Computed values

the reaction Mo((CH3)3CN)2(N(CH3)2)2* → Mo((CH3)3CN)2(N(CH3)2)* + N(CH3)2* on Mo(110) precovered with 9.1 NH per nm², 1.75 nm² cell | r2SCAN+rVV10//rev-vdW-DF2 (remark: the same calculation in rev-vdW-DF2 missed its lab check on clean surfaces' barriers; the layer rearranges into a higher form than its reference, and a lower one may exist; it binds differently on the clean surface) | transition-state destabilization relative to the clean surface, both energies referenced to the gas (positive = less stable): 3.73 eV
the reaction NH3* → NH2* + H* on Ru(0001) precovered with 1.3 PhEt per nm², 1.59 nm² cell, PhEt: ethylbenzene | r2SCAN+rVV10//rev-vdW-DF2 (remark: the same calculation in rev-vdW-DF2 missed its lab check on clean surfaces' barriers; the clean surface's cell may differ in width) | transition-state destabilization relative to the clean surface, both energies referenced to the gas (positive = less stable): 0.37 eV